DFT results

According to r2SCAN meta-GGA, CaRh2O4 [Fd-3m] has an avg. Bader vol. (Ca) of 13.6 Å3, an avg. Bader vol. (Rh) of 12.6 Å3 and an avg. Bader vol. (O) of 12.1 Å3. At the r2SCAN meta-GGA level, monoclinic Pt₆Sn₂B [C2/m] shows a number of electrons in occupied 2p states per B atom of 2.4 and a DOS-weighted average of E − E_F over occupied B 2p states of -5.73 eV. According to r2SCAN meta-GGA, monoclinic gadolinium molybdate (Gd₂Mo₃O₁₂) [C2/c] has a number of electrons in occupied 2p states per O atom of 4.7 and an occupied O 2p band center relative to the valence band maximum of -2.02 eV. At the r2SCAN meta-GGA level, hexagonal YPtAs [P6₃/mmc] shows a stiffness coefficient c11 of 231 GPa, a stiffness coefficient c12 of 143 GPa, a stiffness coefficient c13 of 67.0 GPa, a stiffness coefficient c33 of 146 GPa and a stiffness coefficient c44 of 47.9 GPa. At the r2SCAN+U level, tetragonal Y₂Cr₂O₇ [I4₁/a] shows a formation enthalpy of -2.95 eV per atom. At the HSE06 hybrid DFT level, monoclinic C₁₀H₁₀Ag₃N₃O₁₂S₂ [Pc] shows a calculated minimum direct band gap of 4.04 eV and a calculated electronic band gap E_g with SOC included of 3.91 eV. At the r2SCAN meta-GGA level, orthorhombic Y₄NiCu₃ [Pmm2] shows a ⟨q_Bader⟩(Y) of 1.49 e, a ⟨q_Bader⟩(Ni) of -1.60 e and a ⟨q_Bader⟩(Cu) of -1.46 e. According to r2SCAN+rVV10, orthorhombic CaBi₅ [Cmmm] has a Ca-site V_zz of 0.87 ×10²¹ V/m², a Ca quadrupolar asymmetry parameter η_Q of 0.86, an abs(C_Q) for Ca of 0.856 MHz and a highest-frequency Ca NQR line of 0.169 MHz.